DFT results

ordered Hg0.5Zn0.5S (P3m1), (11-20) surface plane, 7.9 Å thin film
functional: HSE06@PBE
electron affinity: 4.1 eV

lead monoselenide (PbSe) (Cmcm), ultrathin sheet, thickness of 4 layers
functional: PBE0@PBE
electron affinity: 3.1 eV
measured: PbSe (Fm-3m): electron affinity = 4.2 eV